Computed values

| compound | space group | system | theory | remark | result |
|---|---|---|---|---|---|
| Cd7Se5Te2 | R3m | - | r2SCAN meta-GGA | - | mean electron effective mass 0.08 m_e |
| cubic MgCoIrSn | F-43m, No. 216 | (110) biaxial strain, ε = -3% | HLE17 | - | density of states within about 0.2 eV of the Fermi level 0.400 states/eV per atom; mean Fermi velocity 6.350 10⁵ m/s; spin polarisation near the Fermi level 3.04 %; largest spin moment on one atom 1.171 μB |
| rhombohedral Sb4MnSe8 | R-3m, No. 166 | - | HSEsol | - | calculated band gap 0.0 eV |
| tetragonal Sc2FeAl4Si2 | I4/mmm, No. 139 | - | r2SCAN meta-GGA | - | elastic constant C33 212.9 GPa; elastic constant C44 59.29 GPa; Poisson's ratio (Hill average) 0.247; longitudinal speed of sound in a polycrystal 7.449 km/s; transverse speed of sound in a polycrystal 4.317 km/s; elastic Debye temperature 559.8 K |
| Zr4FeNiSb2 | Pm | on the lattice of Zr4FeNiAs2 | r2SCAN meta-GGA | - | mean distance to the nearest neighbour 2.542 Å; mean distance from the Sb site to its first shell of neighbours 2.721 Å |
| Ti2CrZn | P4/mmm | - | GGA-PBEsol | - | volume 14 Å³/atom |
| triclinic Na2Ba2UO2S4 | P-1, No. 2 | uniaxial strain ε = +2.4% along [001] | r2SCAN meta-GGA | - | hole mass (harmonic mean over directions) 1.599 m_e |
| tetragonal TaAg2Al2Ge | I4/mmm, No. 139 | with the lattice vectors of TaNi2Al2Ge | GGA-PBEsol | - | calculated band gap 0.0 eV |
| tetragonal Mg2CuGaSe4 | I-4, No. 82 | under 4 GPa pressure | MS-B86bl | - | volume 23 Å³/atom |
| trigonal Pt2Co5Ni3 | P3m1, No. 156 | under 5 GPa pressure | GGA-PBEsol | - | lattice constant a 2.560 Å; lattice constant c 20.09 Å; density 12.54 g/cm³; mean distance to the nearest neighbour 2.434 Å; shortest distance from Pt to its first shell of neighbours 2.560 Å; longest distance from Pt to its first shell of neighbours 2.641 Å |
| triclinic C7H9NO6S | P-1, No. 2 | under 0.5 GPa pressure | LMBJ | - | calculated smallest direct gap 3.841 eV |
| tetragonal NaBaCdSb | P4/nmm, No. 129 | - | GGA-PBEsol | - | volume 31 Å³/atom |
| AgH4C2N3O2 | P21/c | - | rVV10 | doubtful | hole mass (harmonic mean over directions) 3.840 m_e |
| hexagonal Pb5HgS4Se2 | P-6m2, No. 187 | - | GGA-PBEsol | - | formation energy -0.4 eV/atom |
| Ti2Ag5 | I4/mmm | +0.75% uniaxial strain along [100] | EAM (force field) | - | volume 17 Å³/atom |
| tetragonal TiAgCo2 | P4/mmm, No. 123 | - | r2SCAN meta-GGA | doubtful | density of states within about 0.2 eV of the Fermi level 0.386 states/eV per atom; mean Fermi velocity 3.303 10⁵ m/s; spin polarisation near the Fermi level -57.62 %; shear modulus (Hill average) 91.20 GPa; Young's modulus (Hill average) 229.0 GPa; elastic constant C11 260.1 GPa |